DFT results

Within r2SCAN+rVV10, a free-standing (100) film of 6 cation layers cut from polar orthorhombic (Pca21) HfO2 (polar axis c, 1×2 cell, bare) (remark: not checked against measurements) is found to have an average bond length of 2-fold coordinated surface O of 2.01 Å, a Bader partial charge averaged over surface oxygen atoms bridging 2 cations of -1.27 e, an average bond length of 3-fold coordinated surface O of 2.07 Å, a Bader partial charge averaged over surface oxygen atoms bridging 3 cations of -1.30 e, an average bond length of 4-fold coordinated surface O of 2.22 Å and a Bader partial charge averaged over surface oxygen atoms bridging 4 cations of -1.34 e.
Within r2SCAN+rVV10, a freestanding (111)-oriented nonpolar Pbcn Hf₀.₅Zr₀.₅O₂ thin film with a thickness of 5 cation layers (indices in the a, b, c = 4.9, 5.7, 5.2 Å setting, Hf/Zr alternating plane by plane, after adsorption of 2 H₂O per side per 48 Å² cell) (remark: not checked against measurements; sensitive to the arrangement of H) is found to have an average bond length d_avg of O coordinated to 2 metal atoms at the surface with lower E_vac of 2.00 Å, an average QTAIM atomic charge of O coordinated to 2 cations at the surface with the lower vacuum level of -1.29 e, an average bond length d_avg of O coordinated to 3 metal atoms at the surface with lower E_vac of 2.12 Å, an average QTAIM atomic charge of O coordinated to 3 cations at the surface with the lower vacuum level of -1.35 e, an average bond length of 1-fold cation-coordinated OH at the termination with the lower vacuum level of 2.02 Å and a mean Bader charge on OH coordinated to 1 cation on the lower-vacuum-level side of -0.67 e.
Within r2SCAN+rVV10, a free-standing (010) film of 6 cation layers cut from monoclinic (P21/c) ZrO2 (2×1 cell, bare) (remark: not checked against measurements) is found to have an average bond length of 2-fold coordinated surface O of 1.99 Å, a Bader partial charge averaged over surface oxygen atoms bridging 2 cations of -1.24 e, an average bond length of 4-fold coordinated surface O of 2.24 Å and a Bader partial charge averaged over surface oxygen atoms bridging 4 cations of -1.38 e.